{"formula": "diffusion of the pair of substitutional Ti and a vacancy on Al sites along the (112)[1-10] symmetric tilt grain boundary in θ-CuAl2", "xc": "RPBE", "remark": "not checked against measurements; the defect's lowest form includes an antisite, and might come apart", "segregation energy from the same defect in bulk CuAl2 (negative if bound) [eV]": -0.52}